Computed values

| Compound | Symmetry | Case | Method | Remark | Result |
|---|---|---|---|---|---|
| Fe2SrPAs | I4mm | Pb_As, 1-in-5 replacement | r2SCAN meta-GGA | - | electronic DOS in a window of about ±0.4 eV centered on the Fermi energy 0.683 states/eV per atom |
| Ru-Ni-Cu-Al compound Ru2NiCuAl2 | P4mm | neutral Ni_Cu, calculated in a cell of 24 atoms | HISS | - | electronic DOS in a window of about ±0.4 eV centered on the Fermi energy 0.424 states/eV per atom |
| lutetium silicide (Lu5Si3) | P63/mcm | As_Si, As doping level: 16.7% | HSE06 hybrid DFT | - | electronic DOS in a window of about ±0.4 eV centered on the Fermi energy 0.402 states/eV per atom |
| zirconium molybdenum silicide (Zr2Mo3Si4) | P21/c | - | r2SCAN meta-GGA | - | electronic DOS in a window of about ±0.4 eV centered on the Fermi energy 0.546 states/eV per atom |
| CuO | P4/nmm | - | DFT-LDA | - | electronic DOS in a window of about ±0.4 eV centered on the Fermi energy 0.513 states/eV per atom |
| MgNb3O8 | Cm | Cl substituting for O (site 2 of 8), 12.5% Cl | vdW-DF-C09 | - | electronic DOS in a window of about ±0.4 eV centered on the Fermi energy 0.365 states/eV per atom |
| Ga3In3N4As2 | P3m1 | neutral As_Ga (site 2 of 3), calculated in a cell of 36 atoms | HSE12s | - | electronic DOS in a window of about ±0.4 eV centered on the Fermi energy 0.096 states/eV per atom |
| Hf-Pd-Al compound HfPd14Al | P4/mmm | neutral v_Pd (site 3 of 5), calculated in a cell of 32 atoms | HSE06 hybrid DFT | - | electronic DOS in a window of about ±0.4 eV centered on the Fermi energy 0.622 states/eV per atom |
| aluminum hafnium zirconium carbide (Al4Hf2ZrC6) | R3m | neutral v_C (site 3 of 6), calculated in a cell of 52 atoms | mBEEF | - | electronic DOS in a window of about ±0.4 eV centered on the Fermi energy 0.145 states/eV per atom |
| W2NbS5Te | - | neutral v_W (next to 4 S and 2 Te) in a sheet, calculated in a cell of 27 atoms | DFT (PBEsol) | - | electronic DOS in a window of about ±0.4 eV centered on the Fermi energy 0.423 states/eV per atom |
| MgV4AlC2 | P-6m2 | Ge substituting for Al, 1 in 4 | r²SCAN+rVV10+SOC | - | electronic DOS in a window of about ±0.4 eV centered on the Fermi energy 0.627 states/eV per atom |
| magnesium aluminum boride (Mg3AlB8) | P6/mmm | - | r²SCAN+D4 | - | electronic DOS in a window of about ±0.4 eV centered on the Fermi energy 0.174 states/eV per atom |
| Fe-Ni compound FeNi6 | I4/mmm | Li_Ni (site 3 of 3), Li doping level: 16.7% | N12 | - | electronic DOS in a window of about ±0.4 eV centered on the Fermi energy 1.267 states/eV per atom; spin polarisation in the vicinity of the Fermi level -39.42 %; total spin magnetic moment of the cell 4.737 μB; max. atomic spin moment ms 2.475 μB |
| PtSn2NbTe2Se6 | P-1 | - | SCAN | - | electronic DOS in a window of about ±0.4 eV centered on the Fermi energy 0.363 states/eV per atom |
| Ti-Ir-Ga compound Ti5IrGa2 | I4/mmm | Al_Ga, Al doping level: 12.5% | DFT-LDA | - | electronic DOS in a window of about ±0.4 eV centered on the Fermi energy 0.882 states/eV per atom |
| V-Zn compound VZn7 | Fm-3m | Ga_Zn (next to 12 Zn), 1-in-28 replacement | DFT-LDA | - | electronic DOS in a window of about ±0.4 eV centered on the Fermi energy 0.493 states/eV per atom; max. atomic spin moment ms 0.000 μB |
| Mn-Co compound Mn3Co | P4/mmm | Rh_Co, 1-in-8 replacement | r²SCAN+rVV10 | doubtful: it relaxed to a cell whose proportions differ from the given one's by over 8% | electronic DOS in a window of about ±0.4 eV centered on the Fermi energy 0.734 states/eV per atom; spin polarisation in the vicinity of the Fermi level -44.49 %; total spin magnetic moment of the cell 103 μB; max. atomic spin moment ms 4.123 μB |
| Pd-Au-Cu compound Pd2AuCu9 | P4/mmm | Cd_Cu (site 2 of 4), 1-in-36 replacement | DFT (PBEsol) | - | electronic DOS in a window of about ±0.4 eV centered on the Fermi energy 0.288 states/eV per atom |
| Hf-Fe-Al compound HfFe2Al | P4/mmm | Zr_Hf, Zr doping level: 25% | WC | - | electronic DOS in a window of about ±0.4 eV centered on the Fermi energy 1.059 states/eV per atom; spin polarisation in the vicinity of the Fermi level -36.96 %; total spin magnetic moment of the cell 2.658 μB; max. atomic spin moment ms 0.398 μB |
| Rh6PtGa | C2/m | - | HISS | - | electronic DOS in a window of about ±0.4 eV centered on the Fermi energy 0.689 states/eV per atom |
| ZrNi2Si2 | I4/mmm | Cr substituting for Zr, 1 in 5 | HSE03 | - | electronic DOS in a window of about ±0.4 eV centered on the Fermi energy 0.409 states/eV per atom; spin polarisation in the vicinity of the Fermi level 4.20 %; total spin magnetic moment of the cell 2.764 μB; max. atomic spin moment ms 3.895 μB |
| MnGaSi | I4/mmm | neutral Ga vacancy, 30-atom cell | HSE06 hybrid DFT | - | electronic DOS in a window of about ±0.4 eV centered on the Fermi energy 0.266 states/eV per atom |
| Ta4FePt | P4/mcc | neutral Fe vacancy, 24-atom cell | HSE06 hybrid DFT | - | electronic DOS in a window of about ±0.4 eV centered on the Fermi energy 0.741 states/eV per atom |
| Co5NiCu4 | P3m1 | Ir substituting for Co (site 1 of 5), 20% Ir | v2-sregTM | - | electronic DOS in a window of about ±0.4 eV centered on the Fermi energy 0.791 states/eV per atom; spin polarisation in the vicinity of the Fermi level -45.79 %; total spin magnetic moment of the cell 7.433 μB; max. atomic spin moment ms 1.815 μB |
| NbTi2SnS8 | C2 | In substituting for Ti (site 1 of 2), 1 in 8 | r²SCAN+D3(BJ) | - | electronic DOS in a window of about ±0.4 eV centered on the Fermi energy 0.259 states/eV per atom |
| Sc-Pd-Ni-Zn compound Sc4PdNi2Zn | R-3m | - | r2SCAN meta-GGA | - | electronic DOS in a window of about ±0.4 eV centered on the Fermi energy 0.680 states/eV per atom |
| hafnium silver sulfide (Hf2AgS4) | Fd-3m | - | r2SCAN meta-GGA | - | electronic DOS in a window of about ±0.4 eV centered on the Fermi energy 0.373 states/eV per atom |
| B2 RuTi | - | Na_Ti, Na doping level: 6.25% | rMS-RPBEl | - | electronic DOS in a window of about ±0.4 eV centered on the Fermi energy 0.292 states/eV per atom |
| Ag2CuSbS4 | I-42m | P substituting for S, 1 in 16 | DFT-LDA | - | electronic DOS in a window of about ±0.4 eV centered on the Fermi energy 0.279 states/eV per atom |
| iron copper germanide (FeCuGe4) | Fmmm | Mo_Fe, 1-in-4 replacement | DFT (PBEsol) | - | electronic DOS in a window of about ±0.4 eV centered on the Fermi energy 0.452 states/eV per atom |
| scandium gallium silicide (Sc4Ga3Si) | Pmm2 | - | mBEEF | - | electronic DOS in a window of about ±0.4 eV centered on the Fermi energy 0.685 states/eV per atom |
| B2 AlNi | - | Cd_Ni, 1-in-16 replacement | DFT-LDA | - | electronic DOS in a window of about ±0.4 eV centered on the Fermi energy 0.406 states/eV per atom |